a (11-20)-oriented hexagonal Ta2N surface [P-31m, #162] (10.5-Å-thick slab) was studied in DFT (PBEsol), where its density of states within about 0.2 eV of the Fermi level equals 0.565 states/eV per atom.

MoW2TaP4 [P3m1, #156] was studied in AM05, where its density of states within about 0.4 eV of the Fermi level equals 0.411 states/eV per atom.

Within r2SCAN meta-GGA, a (110)-oriented CuPdHf surface [I4mm, #107] (14.3-Å-thick slab) (remark: doubtful) is found to have a density of states within about 0.2 eV of the Fermi level of 0.423 states/eV per atom.

Within HSE12, a sheet of SrGe2I6 [C2/m] (1 layer) is found to have a calculated smallest direct gap of 3.483 eV.

Within PET-MAD-S 1.6 (machine-learned potential), the point defect Zn_Ga in AlGa2Ni3 [P-3m1, #164] (1 of 12 replaced) is found to have a substitution energy of 0.08 eV.

Ti substituting for Sc in a sheet of ScI3 (1 in 8) was studied in AM05, where its net spin moment of the cell equals 1 μB and its largest spin moment on one atom equals 1.018 μB.

The neutral point defect V_Sb in HfSbTe [C2/m, #12] (30-atom host supercell) was studied in r2SCAN meta-GGA, where its density of states within about 0.4 eV of the Fermi level equals 0.281 states/eV per atom.

Within PET-OMat-S (machine-learned potential), Ga3InIr4La2 [P-4m2, #115] is found to have an elastic constant C44 of 18.99 GPa and a Poisson's ratio (Hill average) of 0.405.

Hg2U [P6/mmm, #191] was studied in rVV10, where its density of states within about 0.2 eV of the Fermi level equals 1.233 states/eV per atom, its mean Fermi velocity equals 2.109 10⁵ m/s, its spin polarisation near the Fermi level equals 60.77 % and its largest spin moment on one atom equals 2.955 μB.

a (10-10)-oriented NbTa2 surface [P-3m1, #164] (4.0-Å-thick slab) was studied in WC (remark: doubtful: it includes the strain energy of another functional's geometry), where its surface energy equals 2.89 J/m2.

Within r2SCAN meta-GGA, the point defect Al_Si (next to 1 Fe, 7 Hf and 1 Si) in FeHf2Si2 [C2/m, #12] (1 of 12 replaced) is found to have a lattice constant a of 9.741 Å, a lattice constant b of 3.888 Å, a lattice constant c of 9.370 Å, a mean distance from the doped site to its 9 nearest neighbours of 2.726 Å and a change in volume per atom of 0.866 %.

Within r2SCAN+D3(BJ), a 2D sheet of CaOBr [C2/m, #12] (3-layer slab) is found to have an ionization energy of 7.78 eV.